Task: estimate the r2SCAN result for orthorhombic intermetallic Sr3AcAl8 in Pmma, #51.
Answer: formation energy ΔE_cp relative to the most competing phases 29 meV per atom and total DOS at the Fermi energy 0.30 per eV per atom

Task: estimate the r2SCAN result for GeOs4Te7 in R3.
Answer: density ρ 10.94 g/cm³, formation energy ΔE_cp relative to the most competing phases 148 meV per atom, cohesive energy 4.34 eV atom⁻¹ and total DOS at the Fermi energy 0.61 per eV per atom

Task: estimate the r2SCAN+rVV10 result for orthorhombic BaLu2Se4 (barium lutetium selenide) in Pnma, #62.
Answer: bulk elastic modulus 60 GPa

Task: estimate the r2SCAN result for CrOs2Ir4 in P63/mmc.
Answer: rigidity modulus 204 GPa and Young's modulus 507 GPa

Task: estimate the PBEsol result for the (013) surface of Cr16SiB15 in Amm2 (no spin).
Answer: γ_surf 3.34 J/m2

Task: estimate the r2SCAN result for orthorhombic SrPtHg3Te (strontium platinum mercury telluride) in Cmcm, #63.
Answer: total magnetic moment per atom 0.00 μB/atom

Q: What does HSE06 give for orthorhombic Ba16CaPt7O24 (barium calcium platinum oxide) in Amm2, #38?
A: The calculated band gap is 1.74 eV.

Q: What does HSE06 give for B2O3 in Cmcm?
A: The calculated band gap is 7.33 eV.
As measured, B2O3 (amorphous) has an optical gap of 7.2 eV (UV absorption edge).

Task: estimate the r2SCAN+U result for monoclinic Ti5O6 (titanium oxide) in Cc, #9 (remark: the magnetic order is undecided).
Answer: maximum magnetic moment on an individual atom 1.03 Bohr magnetons and saturation magnetization 0.20 T

Task: estimate the DD-r2SCANH with spin-orbit coupling result for orthorhombic ZnBe4Se5 (zinc beryllium selenide) in Cmc21, #36.
Answer: calculated band gap 4.40 eV

Q: What does r2SCAN give for Ag3AuSiO4 in P-1?
A: The mean atomic volume is 14.7 Å³ per atom.

Q: What does r2SCAN+rVV10 give for tetragonal MgCd4Te5 (magnesium cadmium telluride) in I-4m2, #119?
A: The calculated smallest valence-to-conduction band separation at the same k-point is 1.47 eV.